Calculated properties

At the transition-state theory on rev-vdW-DF2//r2SCAN+rVV10 level, the reaction [C6H5N]H* + Mn(iPr-amd)2 → [C6H5N]Mn(iPr-amd)* + HiPr-amd (Mn(iPr-amd)2 = bis(N,N'-diisopropylacetamidinato)manganese) at a full inhibitor layer of aniline (bound by aniline → C6H6N* + ½ H2; 4.5 per nm²), less one molecule per cell, on clean (100) surface of TiN (1.78 nm² surface unit cell, gas-phase pressure of 10 Pa) (remark: not checked against measurements; a higher saddle may lie on the way; an unconfirmed saddle; with estimated vibrations) shows an E_a(from adsorbed state, 250 °C) in the Arrhenius rate law of 3.10 eV, a log10(k/s⁻¹) from the adsorbed state at 250 °C of -17.8, a log10 of the reverse rate constant in s⁻¹ at 250 °C of 11.1 and a log10 of the reaction probability per impingement at T = 250 °C of -32.0.
According to transition-state theory on r2SCAN+rVV10, the reaction Ru(tmm)(CO)3 → Ru(tmm)(CO)2* + CO (Ru(tmm)(CO)3 = tricarbonyl(trimethylenemethane)ruthenium) at a full inhibitor layer of aniline (bound by aniline → C6H6N* + H*; 1.7 per nm²), less one molecule per cell, on bare amorphous HfO2 surface (1.19 nm² surface unit cell, gas-phase pressure of 10 Pa) (remark: not checked against measurements; one patch of a glass that a learned potential made; the reference layer relaxed to a lower form; with estimated vibrations) has a base-10 logarithm of the per-site net rate in s⁻¹ at 150 °C, assuming no competing reactions of -5.3, a base-10 logarithm of the per-site net rate in s⁻¹ at 250 °C, assuming no competing reactions of -4.4 and a base-10 logarithm of the per-site net rate in s⁻¹ at 350 °C, assuming no competing reactions of -3.8.
At the transition-state theory on optB88-vdW//r2SCAN+rVV10 level, the reaction HfCpCl3 → C5H4Cl3Hf* + H* (by C-H scission; HfCpCl3 = trichloro(cyclopentadienyl)hafnium) at a full inhibitor layer of butanethiol (bound by BuSH → C4H9S* + ½ H2; 6.1 per nm²) on bare W(110) (1.48 nm² cell, gas at 10 Pa) (remark: not checked against measurements; from a constrained structure, not a true saddle; the inhibitors move aside, over an unknown barrier; with estimated vibrations) shows a log10(k/s⁻¹) from the adsorbed state at 250 °C of -41.7.
According to r2SCAN+rVV10, the reaction [C2H3O2]* + Ru(chd)(CO)3 → [C2H3O2]Ru(chd)(CO)2* + CO (Ru(chd)(CO)3 = tricarbonyl(1,3-cyclohexadiene)ruthenium) at a full inhibitor layer of acetic acid (bound by AcOH → C2H3O2* + ½ H2; 6.7 per nm²), less one molecule per cell, on clean Cu(111) (A = 1.48 nm² per cell) (remark: not checked against measurements) has a ΔE_rxn (separated reactants → adsorbed products) of 1.09 eV and a reaction energy from the separated reactants to the separated products of 1.10 eV.
At the transition-state theory on r2SCAN+rVV10 level, the reaction [C6H5O]* + Ru(tmm)(CO)3 → [C6H5O]Ru(tmm)(CO)2* + CO (Ru(tmm)(CO)3 = tricarbonyl(trimethylenemethane)ruthenium) at a full inhibitor layer of phenol (bound by phenol + OH* → C6H5O* + H2O; 4.1 per nm²), less one molecule per cell, on amorphous SiO2 surface bearing 4.1 OH groups per nm² (1.45 nm² surface unit cell, gas-phase pressure of 10 Pa) (remark: not checked against measurements; from a constrained structure, not a true saddle; one patch of a glass that a learned potential made; the slab has a lower form; with estimated vibrations) shows an E_a(from adsorbed state, 250 °C) in the Arrhenius rate law of 2.47 eV, a log₁₀ of the Arrhenius prefactor for the surface reaction starting from the adsorbed state, in s⁻¹, at 250 °C of 11.9, a log10(k/s⁻¹) from the adsorbed state at 250 °C of -11.9, a log10 of the reverse rate constant in s⁻¹ at 250 °C of 10.7 and a log10 of the reaction probability per impingement at T = 250 °C of -24.5.
At the rev-vdW-DF2//r2SCAN+rVV10 level, TiBr4 adsorbed on a full inhibitor layer of butanethiol (bound by BuSH → C4H9S* + ½ H2; 5.7 per nm²), less one molecule per cell, on clean Ru(0001) (A = 1.57 nm² per cell) (remark: not checked against measurements; it binds more strongly between the inhibitors; the adsorbed precursor is ionized, so this holds only at about one per cell) shows an adsorption energy for molecular (undissociated) adsorption, negative if favourable of -0.83 eV.